Calculated properties

Calculations on calcium-doped wurtzite ZnO (25% of cation sites) ((0001) thin film under -2% biaxial strain, one quasirandom Zn36Ca12O48 supercell) with r2SCAN+rVV10 yield a mean atomic charge of Zn from Bader analysis of 1.27 e, a mean atomic charge of Ca from Bader analysis of 1.53 e and a mean atomic charge of O from Bader analysis of -1.33 e.
Calculations on the reaction Cl* + H* → HCl(g) (recombinative desorption) at the two atoms of one dimer (Ge-Cl and Sn-H) on Cl/Ge(001)-(2×1), Cl-covered everywhere but the reaction site (2.56 nm² supercell) with transition-state theory on RPBE//r2SCAN+rVV10 (remark: r2SCAN+rVV10 missed its lab check on barriers) yield a lg(k/s⁻¹) at 300 °C of 3.1, a lg(k/s⁻¹) at 400 °C of 4.6 and a lg(k/s⁻¹) at 500 °C of 5.7.
Calculations on an O atom (bonded to 4 In; to 3 In without the defect; 3.79 Å from the defect) at interstitial H (charge -1; as a hydroxyl; nearest metals Zn at 2.5 Å, In at 2.5 Å, In at 2.7 Å, In at 2.8 Å and In at 3.0 Å) in amorphous In-Ga-Zn oxide (In:Ga:Zn = 4:1:1) with DFT-r2SCAN (remark: such values missed their lab check; a learned potential made the glass; metals trap two of the electrons, and in HSE06 such forms are almost never as stable as charge +1; includes a lasting rearrangement of the glass) yield a ¹⁷O C_Q of -2.46 MHz and an electric field gradient asymmetry parameter of 0.77.
Calculations on outward diffusion of H at the ferromagnetic Co(0001) surface (the most weakly bound atom of an adsorbed layer of 10.5 H atoms/nm² (5 per cell), with the others left on the surface, from its most stable site 2.15 to 4.3 Å deep to that up to 2.15 Å deep) with r2SCAN+rVV10 on rescaled rev-vdW-DF2 geometries (remark: not checked against measurements) yield an overall activation barrier Ea (not ZPE-corrected) of 0.75 eV.
Calculations on the reaction SiCl4 → SiCl3* + Cl* (dissociative adsorption) on uncovered monoclinic HfO2(-111) (1.31 nm² supercell) with RPBE//r2SCAN+rVV10 (remark: not checked against measurements) yield an adsorption energy before reaction, E(adsorbed) − E(separated) of -0.02 eV, an overall reaction energy, from the separated reactants to the product of -0.91 eV and a reaction energy for the lowest-energy site found, from separated reactants to product of -0.97 eV.
Calculations on an intact Si–O bond close to the SiO2/polar-face GaN interface (1.4 Å into the amorphous SiO2 from interface 2, the N face, (000-1), of GaN against SiO2, total charge 0, reaction: Si-O + H2 → Si-H + H-O) with HISS (remark: one path at one site in one model; the bonds that change differ from those named; may include a change elsewhere in the stack; not checked against measurements) yield a ΔEIS vs. neutral site + H2(g) of 0.02 eV, a ΔETS vs. neutral site + H2(g) of 3.26 eV and an energy of the final state with respect to the neutral site plus free H2 of 1.64 eV.
With DFT-r2SCAN, we obtain for an isolated [100] wire in vacuum, 0.59 nm in diameter, of zirconium disilicide (ZrSi2) (No. 63) (6 atoms/cell, cell formula Zr2Si4) a N_broken/N_bulk for bonds no longer than 3.27 Å in the ideal cut of 46 % and a fraction of atoms with CN < CN_bulk in the ideal bulk-truncated structure of 100 %.
Calculations on atomic N adsorbed on bare Ge(111), with adatoms and rest atoms (2×2) (0.60/nm² coverage) with r2SCAN+rVV10 (remark: a bond of the surface opens) yield a net Bader charge of the adsorbate of -1.45 e, a vacuum level shift upon adsorption of 0.08 eV and an absolute net spin population of the adsorbate from Hirshfeld analysis of 0.02 μ_B.
Calculations on vacancy-mediated migration of Co in palladium silicide (Pd2Si) (No. 189) (replacing palladium, with a palladium-site vacancy as its partner) with PBEsol on r2SCAN geometries (remark: the same calculation in r2SCAN missed its lab check; a lower path may be missing) yield a diffusion activation energy at constant vacancy concentration of 1.62 eV.
Calculations on an H atom (of a hydroxyl; nearest O at 0.968 and 2.75 Å; its O has Zn at 2.20 Å (which has 4 O), In at 2.24 Å (6 O), In at 2.26 Å (5 O)) at interstitial H (charge -1; as a hydroxyl; nearest metals In at 2.6 Å, Zn at 2.6 Å, In at 2.7 Å, Ga at 2.8 Å and Ga at 3.0 Å) in amorphous In-Ga-Zn oxide (In:Ga:Zn = 3:2:1) with LAK on r2SCAN geometries (remark: such values missed their lab check, which had only other elements; a learned potential made the glass; it may ionize in a larger cell; metals trap two of the electrons, and in HSE06 such forms are almost never as stable as charge +1) yield a ²H quadrupole coupling constant C_Q of 0.303 MHz and an electric field gradient asymmetry parameter of 0.04.
Calculations on dinickel silicide (Ni2Si) (No. 62) (structure type Co2Si, b < a < c, shear plane (010), shear direction [001], all other σij = 0) with RPBE (remark: the same calculation in r2SCAN missed its lab check) yield a theoretical shear strength at the first true-stress peak of 5.45 GPa.
With r2SCAN+rVV10, we obtain for the reaction Al-N + H2 → Al-H + H-N of one molecule with one Al-N bond in glassy Al3O3N (at one 1.89 Å bond picked as typical, with the attacked Al bonded to 1 O and 3 N, and the leaving N to 4 Al at angles of 82°, 88° and 114° to the bond, with the molecule beside it, before it reacts) (remark: a learned potential made the glass) an Al–N distance (attacked atom to leaving atom) of 1.93 Å, a r(Al_attacked–H_mol) for the molecule's attacking atom of 2.01 Å, a r(attacking H···transferred H) of 0.74 Å and a N(leaving)–H(transferred) distance of 2.03 Å.
With optB86b-vdW on r2SCAN geometries, we obtain for vacancy-mediated migration of Pd in ruthenium monosilicide (RuSi) (No. 221) (replacing ruthenium, with a ruthenium-site vacancy as its partner) (remark: not checked against measurements; an upper bound; activation energies built on it missed their lab check) an activation energy for migration in three dimensions of 3.66 eV and an energy of the highest solute–vacancy exchange transition state above the lowest-energy solute–vacancy pair of 2.12 eV.
With rev-vdW-DF2, we obtain for the bond-breaking step HCHO* → HCO* + hydrogen adatom on molybdenum (110) with a preadsorbed CH2CHCH2 density of 2.7 nm⁻² (supercell area of 1.12 nm²) (remark: not checked against measurements) a reaction energy E_rxn, non-interacting separate adsorbates of -0.62 eV.
With HISS, we obtain for In_Si near the a-SiO2/a-InGaZnO4 interface (4-coordinated site (all O) in amorphous SiO2, 0.9 Å away from interface 2) (remark: one site in one model; includes a wider rearrangement of the stack; the same calculation in HSE06 missed its lab check) a thermodynamic transition level ε(0/-1) relative to the valence band maximum of amorphous InGaZnO4 of 1.37 eV.
Calculations on a Si dangling bond (backed by three O) near the interface of SiO2 on Si0.75Ge0.25(110) strained to Si (4.3 Å into the amorphous SiO2 from interface 2, total charge 0, reaction: Si• + HCl → Si-Cl + H) with r2SCAN + transition-state theory with a kT/h prefactor (remark: one path at one site in one model; an end point may not be fully relaxed; a higher saddle may be missing; not checked against measurements) yield an order of magnitude, log10(k/s⁻¹), of the forward rate with zero-point vibrational energy correction at 125 °C of 4.5, an order of magnitude, log10(k/s⁻¹), of the forward rate with zero-point vibrational energy correction at 400 °C of 8.2, a common logarithm of the zero-point-corrected back-reaction rate in s⁻¹ at 125 °C of -8.2 and a common logarithm of the zero-point-corrected back-reaction rate in s⁻¹ at 400 °C of 0.6.
With r2SCAN+rVV10, we obtain for the etch step (*O)SiF3 + H2O(g) → *OH + SiF3(OH)(g) (H2O breaking the last Si-O back bond; once the site has reacted with 2 HF) on α-cristobalite SiO2(101) with 4.9 NH2 per nm² (cell area 1.63 nm²) (remark: the surface is metastable, as it has a lower form) a highest occupied orbital energy ε_HOMO of the slab relative to E_vac (post-step, any volatile product removed) of -6.01 eV, an E_LUMO − E_vac of the slab (after the step, any gaseous product desorbed) of -0.55 eV and a dipole moment change Δμz per cell (z pointing out of the surface, after minus before the step, any volatile product removed) of 0.24 e Å.
Calculations on a single Ag adatom at a B step (with a triangular microfacet) of Zr(0001) with RPBE (remark: the same calculation in r2SCAN+rVV10 missed its lab check on metal adatoms; the program warned about an electronic state; the slab's magnetism may be an artefact) yield an adsorption energy of the adatom attached to the step from the lower terrace, free-atom reference (negative = bound) of -2.692 eV.
Calculations on a P_Si-Al_Si pair in sinoite (disilicon dinitride oxide) (lowest formation energy configuration for each q) with DFT-HSE06 (remark: not checked against measurements) yield a minimum principal component of the elastic dipole tensor for q = 0 (positive = expansive) of 0.4 eV, a median of the three elastic dipole tensor eigenvalues for the defect with charge 0 (positive when the crystal tends to expand) of 1.2 eV and a highest principal component of the elastic dipole tensor, P_max (charge state 0, positive for expansion of the host) of 3.1 eV.
Calculations on H_i defect in amorphous In-Sn oxide, cation ratio In:Sn = 9:1 (153-atom model no. 4) with HSE06 (relaxed in HSE06) (remark: a learned potential made the glass; not checked against measurements; the RPA puts such levels lower in energy) yield a (+1/-1) transition level below the conduction band minimum (most stable site for each charge state, hydride only for charge -1) of -1.31 eV and a defect level +1/-1 below EC (positive = below the CBM), with each charge state at its minimum-energy site of -1.12 eV.
Calculations on one H trapped in an O vacancy in amorphous SnO2 with DFT-HSE06 (remark: a learned potential made the glass; not checked against measurements; the RPA puts such levels lower in energy; some of its traps are shallow in r2SCAN, and may ionise in a larger cell; at some sites another trap is over 1 eV lower) yield a standard deviation of the (+1/-1) charge transition level over sites of 0.45 eV and a standard deviation over sites of the transition level ε(+1/-1), including any exothermic hop at each charge of 0.50 eV.
With LAK with a full core hole on r2SCAN geometries, we obtain for an O atom (of a hydroxyl; neighbours Zn at 1.94 Å (which has 4 O), In at 2.07 Å (6 O); H at 1.001 Å; 1.0 Å from the defect) at interstitial H (charge +1; as a hydroxyl; nearest metals Zn at 2.4 Å, Zn at 2.5 Å, In at 2.6 Å, In at 2.9 Å and Zn at 2.9 Å) in a-In-Zn-O (cation ratio In:Zn = 1:3) (1 eV broadening, energies calibrated against the measured ZnO peak) (remark: such values missed their lab check; a learned potential made the glass; includes a lasting rearrangement of the glass) an O K-edge XANES onset energy at σ = 0.25 Mb of 533.28 eV, a spectral centroid Ec of the oxygen K-edge absorption in the range 528 to 548 eV of 539.61 eV, an energy of the 1st of 2 peaks in the oxygen K-edge X-ray absorption spectrum of 536.9 eV and an E_peak (O K-edge XAS, 2nd of 2 peaks) of 539.0 eV.
Calculations on a Ga atom (with a share of the trapped electrons; neighbours O at 1.87, 1.93 and 2.02 Å; nearest metal Zn at 2.50 Å; 1.72 Å from the defect) at an O vacancy holding one H (charge -1; as H on metal; the missing O was bonded to 2 Ga and 1 Zn; nearest metals Zn at 1.7 Å, Ga at 1.7 Å, Ga at 2.1 Å, Zn at 3.4 Å and Ga at 3.5 Å) in amorphous Ga-Zn oxide (Ga:Zn = 1:1) with DFT-r2SCAN (remark: such values missed their lab check; a learned potential made the glass; metals trap two of the electrons) yield a ⁷¹Ga quadrupolar coupling constant C_Q of -34.8 MHz and an electric field gradient asymmetry parameter of 0.56.
With DFT-HSE06, we obtain for Ge on La's site next to a vacancy of O in hexagonal La2O3 (P-3m1) (charge 0, spin 1/2, on the O site with 4 La at a mean 2.39 Å, about Cs symmetry, nucleus: O with 1 Ge at 1.91 Å and 3 La at 2.49 to 2.64 Å, 1.91 Å from the atom with the most spin, mean of 2 alike) (remark: this charge is never the stable one) a Np↑ − Np↓ in the atom's PAW sphere of 0.032 electrons.